Simulation summary

InGa4YN6 in P3m1, -0.5% biaxial strain in the (0001) plane / PBEsol / unit-cell edge length a 3.308 angstrom / c-axis lattice parameter 16.40 angstrom / density 6.054 g/cc / average nearest-neighbor distance ⟨dNN⟩ 1.978 angstrom / shortest bond length from Ga to its first coordination sphere 1.923 angstrom / maximum first-shell bond length around gallium 2.008 angstrom
Sr2MnCoO6 in P4/mmm / PBEsol / unit-cell edge length a 5.386 angstrom / c-axis lattice parameter 3.728 angstrom / density 5.913 g/cc / average nearest-neighbor distance ⟨dNN⟩ 2.034 angstrom
orthorhombic AlEu2Ge3 in Pnma / PBE+U / unit-cell edge length a 7.129 angstrom / lattice parameter b 4.422 angstrom / c-axis lattice parameter 19.12 angstrom
rhombohedral Al2Ga2SbAs3 in R3m / PBEsol / unit-cell edge length a 8.191 angstrom / c-axis lattice parameter 20.06 angstrom / density 4.615 g/cc / average nearest-neighbor distance ⟨dNN⟩ 2.492 angstrom / shortest bond length from Ga to its first coordination sphere 2.480 angstrom / maximum first-shell bond length around gallium 2.590 angstrom
C15 Fe2Zr in Fd-3m / PBE / unit-cell edge length a 7.026 angstrom / density 7.772 g/cc / average nearest-neighbor distance ⟨dNN⟩ 2.627 angstrom [experimental value: a = 7.04 Å (MgCu2 type (C15)), density = 7.69 g/cm³]
trigonal Sn3RbCs2I9 in P-3m1 / PBE / unit-cell edge length a 8.877 angstrom / c-axis lattice parameter 10.87 angstrom / density 4.141 g/cc / average nearest-neighbor distance ⟨dNN⟩ 3.393 angstrom
hexagonal Ti5Ge3 in P63/mcm / PBEsol / unit-cell edge length a 7.499 angstrom / c-axis lattice parameter 5.146 angstrom / density 6.059 g/cc / average nearest-neighbor distance ⟨dNN⟩ 2.567 angstrom / shortest bond length from Ti to its first coordination sphere 2.565 angstrom / maximum first-shell bond length around titanium 3.249 angstrom [experimental value: a = 7.552, c = 5.234 Å (Mn5Si3 type (D8_8), X-ray diffraction)]
rock-salt sodium fluoride in Fm-3m, +1% isotropic strain within the (111) plane / PBE / unit-cell edge length a 4.717 angstrom / density 2.658 g/cc / average nearest-neighbor distance ⟨dNN⟩ 2.359 angstrom / shortest bond length from Na to its first coordination sphere 2.359 angstrom / maximum first-shell bond length around sodium 2.359 angstrom / ε⊥ (normal to the (111) plane) -0.688 % [experimental value: unstrained NaF (Fm-3m): density = 2.77 g/cm³; unstrained NaF (halite structure, Fm-3m): a = 4.628 Å]
T-La2CuO4 in I4/mmm / PBE / unit-cell edge length a 3.820 angstrom / c-axis lattice parameter 13.17 angstrom / density 7.006 g/cc / average nearest-neighbor distance ⟨dNN⟩ 2.139 angstrom / shortest bond length from Cu to its first coordination sphere 1.910 angstrom / maximum first-shell bond length around copper 1.910 angstrom [experimental value: a = 3.77, c = 13.25 Å (K2NiF4 type); La2CuO4 (Cmce): density = 7.03 g/cm³ (single crystal, annealed in N2)]
Ta2Mo2S7Se in P3m1, +0.75% biaxial strain in the (0001) plane / PBE+D3(BJ) / unit-cell edge length a 3.267 angstrom / c-axis lattice parameter 24.14 angstrom / density 6.378 g/cc / average nearest-neighbor distance ⟨dNN⟩ 2.449 angstrom / shortest bond length from Se to its first coordination sphere 2.534 angstrom / maximum first-shell bond length around selenium 2.534 angstrom
hexagonal Zr3P2S3 in P-62m, -1% uniaxial strain parallel to [0001] / PBEsol / unit-cell edge length a 7.071 angstrom / c-axis lattice parameter 3.508 angstrom / density 4.721 g/cc / average nearest-neighbor distance ⟨dNN⟩ 2.552 angstrom / shortest bond length from Zr to its first coordination sphere 2.475 angstrom / maximum first-shell bond length around zirconium 2.781 angstrom
hexagonal LiCs5Se3 in P-62m, under 2 GPa / PBE / unit-cell edge length a 9.145 angstrom / c-axis lattice parameter 4.907 angstrom / density 4.244 g/cc / average nearest-neighbor distance ⟨dNN⟩ 3.051 angstrom
orthorhombic Pt3Ru7 in Amm2 / PBEsol / unit-cell edge length a 4.317 angstrom / lattice parameter b 2.716 angstrom / c-axis lattice parameter 23.57 angstrom / density 15.54 g/cc / average nearest-neighbor distance ⟨dNN⟩ 2.655 angstrom / shortest bond length from Pt to its first coordination sphere 2.656 angstrom
orthorhombic TiZrSi2 in Pmmn, under 12 GPa / PBEsol / unit-cell edge length a 3.610 angstrom / lattice parameter b 7.293 angstrom / c-axis lattice parameter 4.544 angstrom / density 5.421 g/cc / average nearest-neighbor distance ⟨dNN⟩ 2.557 angstrom / shortest bond length from Zr to its first coordination sphere 2.673 angstrom
monoclinic V3TiO8 in P2/m, -2.25% isotropic strain within the (001) plane / PBEsol / unit-cell edge length a 4.450 angstrom / lattice parameter b 2.779 angstrom / c-axis lattice parameter 9.366 angstrom / density 4.711 g/cc / average nearest-neighbor distance ⟨dNN⟩ 1.893 angstrom / shortest bond length from V to its first coordination sphere 1.878 angstrom
tetragonal GaAlCu2S4 in I-4, -1% isotropic strain within the (001) plane / PBE / unit-cell edge length a 5.300 angstrom / c-axis lattice parameter 10.71 angstrom / density 3.884 g/cc / average nearest-neighbor distance ⟨dNN⟩ 2.293 angstrom / shortest bond length from Ga to its first coordination sphere 2.316 angstrom / maximum first-shell bond length around gallium 2.316 angstrom